Simulation summary

Compound	Space group	Case	Theory	Result	experiment
Zr₆CN₅(010) surface	Cmmm, no. 65	20.6 Å thick	GGA-PBEsol	E_surf 1.5 J m-2	-
ScSbSeTe₂	Cm, no. 8	freestanding sheet, 1-layer	PBE+D3(BJ)	ionisation energy 4.7 eV	-
In2AlP2As	P3m1	(11-20) surface, 8.3 Å film	PBEsol+D3	conduction band minimum below the vacuum level 3.9 eV	-
Zn₃HgCdS₅	R3m, no. 160	-	GGA-PBEsol	C13 48.10 GPa; C33 130.6 GPa; C44 21.16 GPa	-
molybdic anhydride-II	-	freestanding sheet, 2-layer stack	GLLB-SC	effective mass of electrons 0.68 m0	-
PtHfGe₂(010) surface	Pmn2₁, no. 31	11.5 Å thick	r²SCAN	work function 3.9 eV	-
Si₆C₅Sn	Pmm2, no. 25	-	GGA-PBEsol	D(E) averaged from about 0.4 eV below to about 0.4 eV above E_F 0.108 states/eV per atom	-
rock-salt barium monoselenide(110) surface	Fm-3m, no. 225	4.7 Å thick	HSE06@PBE	ionisation energy 4.9 eV	BaSe (cubic, Fm-3m): ionisation energy = 4.7 eV (298 K, photoelectric threshold)
wurtzite AlN	P63mc	neutral O interstitial, 36-atom cell, Al-rich	SevenNet-0 (machine-learned potential)	defect formation energy 1.5 eV	-
carborundum (SiC)	P-6m2, no. 187	-	HSE	calculated E_g 2.4 eV	SiC (6H, P63mc): band gap = 3.0 eV (300 K)
SiGe7	P3m1	neutral Ge-on-Si antisite, 72-atom cell	DFT-LDA	calculated ε(lowest unoccupied) − ε(highest occupied) 0.026 eV	-
hcp Ru	P63/mmc	(10-10) surface, 4.6 Å film	AM05	work function 4.7 eV	work function = 4.6 eV (single crystal, (10-10) face, recommended from several methods)